{"formula": "CeScSi-type TbTiGe", "xc": "r²SCAN", "mass per unit volume [g cm⁻³]": 7.28, "signed distance to the hull of all other phases (positive above) [meV per atom]": -52, "density of states at the Fermi level [per eV per atom]": 0.45}
{"formula": "Sr2Au6Ga3", "sg": "R-3c", "xc": "r²SCAN", "mass per unit volume [g cm⁻³]": 11.42, "signed distance to the hull of all other phases (positive above) [meV per atom]": -26, "atomization energy per atom [eV per atom]": 3.57, "density of states at the Fermi level [per eV per atom]": 0.28}
{"formula": "HoFe5Al7", "sg": "Imm2", "xc": "r²SCAN", "mass per unit volume [g cm⁻³]": 5.60, "signed distance to the hull of all other phases (positive above) [meV per atom]": -3, "density of states at the Fermi level [per eV per atom]": 0.37}
{"formula": "LiIn2AsS2", "sg": "I-4m2", "xc": "r2SCAN+rVV10", "mass per unit volume [g cm⁻³]": 4.29, "signed distance to the hull of all other phases (positive above) [meV per atom]": 28, "atomization energy per atom [eV per atom]": 3.53}
{"formula": "Sc6MgNi2", "sg": "Immm", "xc": "r²SCAN", "mass per unit volume [g cm⁻³]": 3.67, "signed distance to the hull of all other phases (positive above) [meV per atom]": 26, "atomization energy per atom [eV per atom]": 4.12, "density of states at the Fermi level [per eV per atom]": 1.23}
{"formula": "Cu2InSe2S", "sg": "Cmc21", "xc": "r²SCAN", "mass per unit volume [g cm⁻³]": 5.46, "signed distance to the hull of all other phases (positive above) [meV per atom]": 12, "atomization energy per atom [eV per atom]": 3.50, "density of states at the Fermi level [per eV per atom]": 0.47}
{"formula": "Nb5H4", "sg": "Cccm", "xc": "r²SCAN", "mass per unit volume [g cm⁻³]": 7.68, "signed distance to the hull of all other phases (positive above) [meV per atom]": -3, "atomization energy per atom [eV per atom]": 4.88, "density of states at the Fermi level [per eV per atom]": 0.23}
{"formula": "MnRh4Sn6", "sg": "I-42m", "xc": "r²SCAN", "mass per unit volume [g cm⁻³]": 8.63, "signed distance to the hull of all other phases (positive above) [meV per atom]": 64, "atomization energy per atom [eV per atom]": 4.43, "density of states at the Fermi level [per eV per atom]": 0.26}
{"formula": "MnGaSi", "sg": "I4/mmm", "xc": "r²SCAN", "mass per unit volume [g cm⁻³]": 6.40, "signed distance to the hull of all other phases (positive above) [meV per atom]": 122, "atomization energy per atom [eV per atom]": 3.69, "density of states at the Fermi level [per eV per atom]": 0.42}
{"formula": "Mn8Ge", "sg": "Fmmm", "xc": "r²SCAN", "mass per unit volume [g cm⁻³]": 6.40, "signed distance to the hull of all other phases (positive above) [meV per atom]": 28, "atomization energy per atom [eV per atom]": 3.35, "density of states at the Fermi level [per eV per atom]": 0.58}
{"formula": "RaSn", "sg": "Cmcm", "xc": "r²SCAN", "mass per unit volume [g cm⁻³]": 6.65, "signed distance to the hull of all other phases (positive above) [meV per atom]": -54, "atomization energy per atom [eV per atom]": 3.07, "density of states at the Fermi level [per eV per atom]": 0.24}
{"formula": "Mg3Al2Se6", "sg": "R3", "xc": "r2SCAN+rVV10", "mass per unit volume [g cm⁻³]": 3.48, "signed distance to the hull of all other phases (positive above) [meV per atom]": 49, "atomization energy per atom [eV per atom]": 3.87}
{"formula": "Ba4P2O", "sg": "I4/mmm", "xc": "r2SCAN+rVV10", "mass per unit volume [g cm⁻³]": 4.75, "signed distance to the hull of all other phases (positive above) [meV per atom]": 12, "atomization energy per atom [eV per atom]": 4.40}
{"formula": "Ti2ZnAl", "sg": "P4/mmm", "xc": "r²SCAN", "mass per unit volume [g cm⁻³]": 4.94, "signed distance to the hull of all other phases (positive above) [meV per atom]": 1, "atomization energy per atom [eV per atom]": 3.96, "density of states at the Fermi level [per eV per atom]": 0.45}
{"formula": "ScB3O6", "sg": "Ibam", "xc": "r²SCAN", "mass per unit volume [g cm⁻³]": 3.23, "signed distance to the hull of all other phases (positive above) [meV per atom]": 67, "atomization energy per atom [eV per atom]": 6.82}
{"formula": "Gd3TaO7", "sg": "Cmcm", "xc": "r²SCAN", "mass per unit volume [g cm⁻³]": 8.53, "signed distance to the hull of all other phases (positive above) [meV per atom]": 14, "atomization energy per atom [eV per atom]": 7.25}
{"formula": "cubic antiperovskite Sr3SbN", "xc": "r²SCAN", "mass per unit volume [g cm⁻³]": 4.75, "signed distance to the hull of all other phases (positive above) [meV per atom]": -99, "atomization energy per atom [eV per atom]": 3.68}
{"formula": "Ca2FeRhO6", "sg": "P21/c", "xc": "r2SCAN+U", "mass per unit volume [g cm⁻³]": 4.95, "signed distance to the hull of all other phases (positive above) [meV per atom]": 6}
{"formula": "Sc4CoNi2", "sg": "R-3m", "xc": "r²SCAN", "mass per unit volume [g cm⁻³]": 4.86, "signed distance to the hull of all other phases (positive above) [meV per atom]": 55, "atomization energy per atom [eV per atom]": 4.62, "density of states at the Fermi level [per eV per atom]": 0.50}
{"formula": "LiAgO", "sg": "I4/mmm", "xc": "r²SCAN", "mass per unit volume [g cm⁻³]": 5.49, "signed distance to the hull of all other phases (positive above) [meV per atom]": -6, "atomization energy per atom [eV per atom]": 3.55}
{"formula": "YMnPb2", "sg": "Pbam", "xc": "r²SCAN", "mass per unit volume [g cm⁻³]": 9.30, "signed distance to the hull of all other phases (positive above) [meV per atom]": 54, "atomization energy per atom [eV per atom]": 3.58, "density of states at the Fermi level [per eV per atom]": 0.42}
{"formula": "Er3Fe2Si3", "sg": "Cmcm", "xc": "GGA-PBEsol", "mass per unit volume [g cm⁻³]": 8.44, "signed distance to the hull of all other phases (positive above) [meV per atom]": 10, "density of states at the Fermi level [per eV per atom]": 0.50}
{"formula": "GeTe3", "sg": "P3m1", "xc": "rev-vdW-DF2", "mass per unit volume [g cm⁻³]": 6.30, "signed distance to the hull of all other phases (positive above) [meV per atom]": 37, "density of states at the Fermi level [per eV per atom]": 0.11}
{"formula": "La2B2C3", "sg": "C2/m", "case": "no spin", "xc": "r²SCAN", "mass per unit volume [g cm⁻³]": 4.88, "atomization energy per atom [eV per atom]": 6.57}
{"formula": "AlB2-type titanium diboride", "experimental value": "density = 4.52 g/cm³ (hexagonal, theoretical density), cohesive energy = 445 kcal/mol (derived from formation enthalpy at 298 K)", "xc": "r²SCAN", "mass per unit volume [g cm⁻³]": 4.52, "signed distance to the hull of all other phases (positive above) [meV per atom]": -258, "atomization energy per atom [eV per atom]": 6.80, "density of states at the Fermi level [per eV per atom]": 0.12}
{"formula": "Sc3Se2S2", "sg": "C2/m", "xc": "r²SCAN", "mass per unit volume [g cm⁻³]": 3.97, "signed distance to the hull of all other phases (positive above) [meV per atom]": 2, "density of states at the Fermi level [per eV per atom]": 0.29}
{"formula": "PrCo2B2", "sg": "I4/mmm", "xc": "r²SCAN", "mass per unit volume [g cm⁻³]": 7.23, "signed distance to the hull of all other phases (positive above) [meV per atom]": -66, "density of states at the Fermi level [per eV per atom]": 0.38}
{"formula": "YAgO2", "sg": "R-3m", "xc": "r²SCAN", "mass per unit volume [g cm⁻³]": 5.76, "signed distance to the hull of all other phases (positive above) [meV per atom]": -6, "atomization energy per atom [eV per atom]": 5.65}
{"formula": "ScAsS4", "sg": "P-1", "xc": "r2SCAN+rVV10", "mass per unit volume [g cm⁻³]": 3.02, "signed distance to the hull of all other phases (positive above) [meV per atom]": 99, "atomization energy per atom [eV per atom]": 4.16}
{"formula": "V4O9", "sg": "Pnma", "experimental value": "density = 3.77 g/cm³ (orthorhombic, X-ray density)", "xc": "r²SCAN", "mass per unit volume [g cm⁻³]": 3.85, "signed distance to the hull of all other phases (positive above) [meV per atom]": 7, "atomization energy per atom [eV per atom]": 5.96, "density of states at the Fermi level [per eV per atom]": 0.11}
{"formula": "Ba8Bi4O17", "sg": "Cm", "xc": "r²SCAN", "mass per unit volume [g cm⁻³]": 7.01, "signed distance to the hull of all other phases (positive above) [meV per atom]": 10, "atomization energy per atom [eV per atom]": 4.72}
{"formula": "V5Co", "sg": "Cmmm", "xc": "r²SCAN", "mass per unit volume [g cm⁻³]": 6.83, "signed distance to the hull of all other phases (positive above) [meV per atom]": 22, "atomization energy per atom [eV per atom]": 4.77, "density of states at the Fermi level [per eV per atom]": 0.90}